{"formula": "K3InBr4", "sg": "I4/mmm", "case": "+3.6% biaxial (001) strain at constant perpendicular cell length", "xc": "PBEsol", "ΔE vs. the undeformed cell [meV/atom]": 10.89, "average in-plane stress (tensile positive) [GPa]": 1.237}
{"formula": "Fr6H2BrCl3", "sg": "Cm", "case": "biaxial ε_∥ = -3%, (100) plane", "xc": "PET-MAD-S 1.6 (machine-learned potential)", "ΔE vs. the undeformed cell [meV/atom]": 4.306, "average in-plane stress (tensile positive) [GPa]": -0.551}
{"formula": "rhombohedral Al4C3", "sg": "R-3m", "case": "biaxial ε_∥ = +1.5%, (11-20) plane", "xc": "r²SCAN", "ΔE vs. the undeformed cell [meV/atom]": 5.948, "average in-plane stress (tensile positive) [GPa]": 5.490}
{"formula": "Ag2HgSnS3Se", "sg": "Cm", "case": "-2% uniaxial strain parallel to [010]", "xc": "r2SCAN+SOC", "ΔE vs. the undeformed cell [meV/atom]": 1.372, "tension-positive uniaxial stress [GPa]": -0.866}
{"formula": "V3B4", "sg": "Immm", "case": "-1% uniaxial strain parallel to [100]", "xc": "PET-OMat-S (machine-learned potential)", "ΔE vs. the undeformed cell [meV/atom]": 1.517, "tension-positive uniaxial stress [GPa]": -5.694}
{"formula": "ZrSe2", "sg": "R-3m", "case": "biaxial ε_∥ = -0.75%, (0001) plane", "xc": "r2SCAN+D3(BJ)", "ΔE vs. the undeformed cell [meV/atom]": 1.313, "average in-plane stress (tensile positive) [GPa]": -1.035}
{"formula": "β-GaSe", "case": "+1.5% uniaxial strain parallel to [1-100]", "xc": "r2SCAN+D3(BJ)", "ΔE vs. the undeformed cell [meV/atom]": 1.620, "tension-positive uniaxial stress [GPa]": 1.395}
{"formula": "Ca2SSe", "sg": "R-3m", "case": "biaxial ε_∥ = +1.5%, (0001) plane", "xc": "PBEsol", "ΔE vs. the undeformed cell [meV/atom]": 3.251, "average in-plane stress (tensile positive) [GPa]": 1.515}
{"formula": "BeHg2Zn2Se5", "sg": "I-4m2", "case": "+2.4% uniaxial strain parallel to [100]", "xc": "r²SCAN", "ΔE vs. the undeformed cell [meV/atom]": 2.779, "tension-positive uniaxial stress [GPa]": 1.534}
{"formula": "BaAl2O4", "sg": "C2", "case": "-2.4% uniaxial strain parallel to [001]", "xc": "PBEsol", "ΔE vs. the undeformed cell [meV/atom]": 2.857, "tension-positive uniaxial stress [GPa]": -2.538}
{"formula": "orthorhombic tridymite (SiO2)", "sg": "C2221", "case": "+0.8% uniaxial strain parallel to [100]", "xc": "non-SCC DFTB (tight binding)", "ΔE vs. the undeformed cell [meV/atom]": 0.122, "tension-positive uniaxial stress [GPa]": 0.351}
{"formula": "In2Al2P3As", "sg": "R3m", "case": "biaxial ε_∥ = -1.5%, (0001) plane", "xc": "r²SCAN", "ΔE vs. the undeformed cell [meV/atom]": 5.453, "average in-plane stress (tensile positive) [GPa]": -2.511}